[BEEF-vdW] Sn3S3Se2Te (P3m1) (remark: doubtful: the average over energy may be far from the value at the Fermi level itself, and can even change the other way): N(E) within ~0.2 eV of EF = 0.152 states/eV per atom
[PBEsol] ZnTa2 (Fmmm): N(E) within ~0.2 eV of EF = 0.789 states/eV per atom, average Fermi velocity = 4.536 10⁵ m/s, GH = 64.41 GPa, E_Hill = 171.9 GPa, VRH Poisson's ratio = 0.334, vL (polycrystal) = 4.248 km s⁻¹
[PBEsol] SnZr4InN4 (Cm): N(E) within ~0.2 eV of EF = 0.337 states/eV per atom
[HSE06] InBPSb (Pmmm): N(E) within ~0.2 eV of EF = 0.370 states/eV per atom